{"compound": "MnSc2Si3", "space_group": "P6_3/mmc", "method": "r²SCAN", "3d-projected electron count per Sc site in the occupied bands": 2.0, "Sc 3d-band center vs. EF (occupied states) [eV]": -2.25, "3d-projected electron count per Mn site in the occupied bands": 6.0, "Mn 3d-band center vs. EF (occupied states) [eV]": -2.29, "3p-projected electron count per Si site in the occupied bands": 3.0, "Si 3p-band center vs. EF (occupied states) [eV]": -4.36}
{"compound": "Br6InNa5", "space_group": "C2/m", "method": "r²SCAN+rVV10", "5s-projected electron count per In site in the occupied bands": 1.9, "DOS-weighted average of E − E_VBM over occupied In 5s states [eV]": -2.32, "5p-projected electron count per In site in the occupied bands": 0.9, "4p-projected electron count per Br site in the occupied bands": 5.7, "DOS-weighted average of E − E_VBM over occupied Br 4p states [eV]": -2.59}
{"compound": "AgHfPd", "space_group": "Cmcm", "method": "r²SCAN", "5d-projected electron count per Hf site in the occupied bands": 3.0, "Hf 5d-band center vs. EF (occupied states) [eV]": -2.71, "4d-projected electron count per Pd site in the occupied bands": 9.2, "Pd 4d-band center vs. EF (occupied states) [eV]": -3.61, "4d-projected electron count per Ag site in the occupied bands": 9.7, "Ag 4d-band center vs. EF (occupied states) [eV]": -5.58}
{"compound": "Ba2Cs2NpO6", "space_group": "C2/m", "method": "r²SCAN+U", "5f-projected electron count per Np site in the occupied bands": 3.6, "DOS-weighted average of E − E_VBM over occupied Np 5f states [eV]": -1.03, "2p-projected electron count per O site in the occupied bands": 5.0, "DOS-weighted average of E − E_VBM over occupied O 2p states [eV]": -1.49}
{"compound": "YSc2Mg", "space_group": "P4mm", "method": "r²SCAN", "4d-projected electron count per Y site in the occupied bands": 2.3, "Y 4d-band center vs. EF (occupied states) [eV]": -1.04, "3d-projected electron count per Sc site in the occupied bands": 1.9, "Sc 3d-band center vs. EF (occupied states) [eV]": -0.88}
{"compound": "Cl8Cu2HfRb", "space_group": "P-1", "method": "r²SCAN+U+rVV10", "4p-projected electron count per Rb site in the occupied bands": 6.0, "DOS-weighted average of E − E_VBM over occupied Rb 4p states [eV]": -9.62, "3d-projected electron count per Cu site in the occupied bands": 9.6, "DOS-weighted average of E − E_VBM over occupied Cu 3d states [eV]": -2.57, "5d-projected electron count per Hf site in the occupied bands": 2.4, "3p-projected electron count per Cl site in the occupied bands": 5.5}
{"compound": "Cs4HfSe4", "space_group": "I-42m", "method": "r²SCAN+rVV10", "5p-projected electron count per Cs site in the occupied bands": 6.0, "DOS-weighted average of E − E_VBM over occupied Cs 5p states [eV]": -8.01, "5d-projected electron count per Hf site in the occupied bands": 2.8, "4p-projected electron count per Se site in the occupied bands": 5.0, "DOS-weighted average of E − E_VBM over occupied Se 4p states [eV]": -0.93}
{"compound": "BaZn2Ga2", "space_group": "I4/mmm", "method": "r²SCAN", "5p-projected electron count per Ba site in the occupied bands": 6.0, "Ba 5p-band center vs. EF (occupied states) [eV]": -13.26, "3d-projected electron count per Zn site in the occupied bands": 10, "Zn 3d-band center vs. EF (occupied states) [eV]": -7.28, "4s-projected electron count per Ga site in the occupied bands": 1.5, "Ga 4s-band center vs. EF (occupied states) [eV]": -6.08}
{"compound": "AuBa2Sr2", "space_group": "P4/mmm", "method": "r²SCAN", "5p-projected electron count per Ba site in the occupied bands": 6.0, "Ba 5p-band center vs. EF (occupied states) [eV]": -14.74, "5d-projected electron count per Au site in the occupied bands": 9.9, "Au 5d-band center vs. EF (occupied states) [eV]": -4.91}
{"compound": "As2CNV4", "space_group": "P-3m1", "method": "r²SCAN", "3d-projected electron count per V site in the occupied bands": 3.8, "V 3d-band center vs. EF (occupied states) [eV]": -2.77, "2p-projected electron count per C site in the occupied bands": 3.3, "C 2p-band center vs. EF (occupied states) [eV]": -4.51, "4s-projected electron count per As site in the occupied bands": 1.6, "As 4s-band center vs. EF (occupied states) [eV]": -11.97}
{"compound": "Al4IrLa2Pt3", "space_group": "P-4m2", "method": "r²SCAN", "5d-projected electron count per Pt site in the occupied bands": 9.0, "Pt 5d-band center vs. EF (occupied states) [eV]": -3.92, "3p-projected electron count per Al site in the occupied bands": 2.1, "Al 3p-band center vs. EF (occupied states) [eV]": -3.34}
{"compound": "In4Se", "space_group": "I4/m", "method": "r²SCAN+rVV10", "5s-projected electron count per In site in the occupied bands": 1.4, "In 5s-band center vs. EF (occupied states) [eV]": -4.49, "5p-projected electron count per In site in the occupied bands": 1.5, "4p-projected electron count per Se site in the occupied bands": 4.4, "Se 4p-band center vs. EF (occupied states) [eV]": -3.43}